crystal	space group	case	functional	remark	result
W-O bond cleavage of cluster WO2(OH)-OWO2OH (modelling WO3) by aqueous oxalic acid	-	3 additional explicit H₂O, etchant at 1 mol L⁻¹, path starting with binding of the new group at the metal center	ωB97M-V/C-PCM//B3LYP-D4	this method missed its lab check; the metal has fewer neighbors than in many solids, so may react far more easily than its film; the metal may hold too few waters; ωB97M-V's barriers on metals are below measured ones; forms with a further bridge, which can be much lower, were left out	Gibbs energy barrier at 25 °C (largest rise from the reactants or any minimum reached first) 46.2 kJ/mol; log10 of the Eyring rate per bond in s⁻¹ (25 °C, 1 mol/L of etchant) 4.7
3C-silicon carbide	F-43m	(C_Si–B_Si) defect complex, 3C polytype, charge 0, spin 1/2, about Cs symmetry, nucleus: C with 1 C at 1.68 Å and 3 Si at 1.92 to 1.93 Å, 2.55 Å from the atom with the most spin	HSE06	-	isotropic ¹³C hyperfine coupling a 44.6 MHz; axial ¹³C hyperfine coupling b (A∥ = a + 2b) 5.45 MHz; net spin on the atom (in its Voronoi cell) 0.052 electrons; net s spin on the atom (in its PAW sphere) 0.007 electrons; net p spin on the atom (in its PAW sphere) 0.028 electrons
cubic ZnS (F-43m) with a 6.25% Al fraction on the Zn sublattice (1.6×10²¹ cm⁻³)	-	periodic neutral impurities, r2SCAN lattice of the undoped host, spin-orbit coupling neglected	TASK on r2SCAN geometries	the same calculation in HSE06 missed its lab check	calculated change in the band gap (undoped host with as many electrons in jellium) -0.097 eV
MgF2(110)	-	ligand transfer F* + SnCl4 → Cl* + SnFCl3, which hands Cl to a top Mg atom (originally bonded to 5 F), simulation cell with a 1.58 nm² cross-section parallel to the surface	r2SCAN+rVV10	the saddle may be that of another motion	zero-point correction to the activation barrier (from the adsorbed state) 0.00 eV; zero-point correction to the transition-state energy (relative to the separated reactants) 0.03 eV
intermediate of the gas-phase protolysis Pt(CH3)2CpCl + HCl → Pt(CH3)CpCl2 + CH4	-	singlet state, with the old Pt-C and the new H-C as its only reacting bonds	ωB97X-D3(BJ)	-	entropy at 298 K and 1 bar relative to the separated reactants -129.0 J/(mol K); Pt-H distance (additional bond between the two reactants) 1.92 Å; Pt-H Mayer bond order (additional bond between the two reactants) 0.19; total Hirshfeld charge on the first reactant's atoms 0.59 e
alpha-quartz silica	-	(Sn_Si–S_O) defect complex, charge +3, spin 1/2, about C1 symmetry, nucleus: O with 2 Si at 1.61 to 1.62 Å, 2.97 Å from the atom with the most spin	r2SCAN on HSE06 geometries	in a test radical the isotropic part was over 25% off the all-electron value	isotropic ¹⁷O hyperfine coupling a -13.9 MHz; axial ¹⁷O hyperfine coupling b (A∥ = a + 2b) -4.39 MHz
Ca_i in amorphous ZrO2	-	charge state +2, averaged over cells	HSE06 on r2SCAN geometries	not checked against measurements; a learned potential made the glass; a lower path may be missing	barrier to migrate 10 Å from its lowest site 4.05 eV
bare Ir(111)	-	O atom (in C5O5W; bonded to C; O-C 1.14 Å; one of 3 alike) of the adsorbed product of the step W(CO)6 → W(CO)5* + CO*, coverage 0.98 per nm²	r2SCAN+rVV10	the product may have lower forms	height above the adsorbate-free surface's top heavy atom 3.6 Å